Calculated properties

We ran r²SCAN on NaInP2Se6 in P-31c, no. 163 and found that its magnetization M is 0.0 Bohr magnetons per atom.
We ran r²SCAN+U on CaMg14VO16 in P4/mmm, no. 123 and found that its magnetization M is 0.0 Bohr magnetons per atom.
We ran HSE06+D3 on LiSnI3 in Cmc2_1, no. 36 and found that its magnetization M is 0.0 Bohr magnetons per atom.
We ran rev-vdW-DF2 on Ca4S3 in R-3m and found that its magnetization M is 0.0 Bohr magnetons per atom.
We ran optB86b-vdW on Sr4Te3 in R-3m, no. 166 and found that its magnetization M is 0.0 Bohr magnetons per atom.
When TiNbCu in P4/nmm, no. 129 is calculated with r²SCAN, the magnetization M is 0.0 Bohr magnetons per atom.
We ran r²SCAN on ScTi2Ga4 in I4/mmm and found that its magnetization M is 0.0 Bohr magnetons per atom.
We ran r²SCAN+rVV10 on HoAu3Ga7 in R-3c, no. 167 (remark: 4f moments left out) and found that its magnetization M is 0.0 Bohr magnetons per atom.